DFT results

crystal & case & functional & remark & bottom of the slab's unoccupied states relative to vacuum at the end of the step, with any evolved gas removed [eV] \\
\hline
Si(100)(2×1) with two H atoms per dimer (one on each Si) & etch step (*O)(*Si)(*SiH)SiF + HF(g) + H2O(g) → (*Si)(*SiH)SiF2···*OH + H2O(g) (HF adding across the Si-O back bond, with H2O as the proton's relay; O inserted in one of its back bonds), supercell cross-section 1.18 nm² & r2SCAN+rVV10 & its k-points omit Γ, so the gap may be too wide & -3.78 \\